DFT-HSE06 predicts that an O-vacancy defect with NH added, near the a-Al2O3/a-InGaZn4O7 heterointerface (distance from interface 1 into the amorphous Al2O3: 0.1 Å) (remark: one site in one model; shallow levels aren't counted; the passivant doesn't stay bonded at the defect; includes a wider rearrangement of the stack) has an equilibrium trap charge state with EF at Ev of a-InGaZn4O7 of 2 e and a stable charge state at the CBM of amorphous InGaZn4O7 of 0.00 e.

ωB97M-V//r2SCAN+rVV10 gives the reaction Co* + 2 Cl* + 2 Hacac(g) → Co vacancy + Co(acac)2(g) + 2 HCl(g) at a top Co atom (originally bonded to 5 Cl) on CoCl2(10-14) (lateral cell area of 1.49 nm²) (remark: r2SCAN+rVV10 missed its lab check on which materials etch; another spin state is close in energy) an overall reaction energy per atom removed of 2.56 eV.